Simulation summary

DFT-r2SCAN run on glassy InGaZnO4, O atom (bonded to 1 In and 3 Zn; 3.05 Å from the defect) at interstitial H (charge -1; as H on metal; nearest metals Zn at 1.7 Å, Zn at 1.7 Å, Ga at 2.2 Å, In at 2.8 Å and In at 3.0 Å) (remark: such values missed their lab check; a learned potential made the glass; usually not the lowest form at this charge) finished: NQCC C_Q for ¹⁷O = -1.96 MHz, quadrupolar asymmetry = 0.38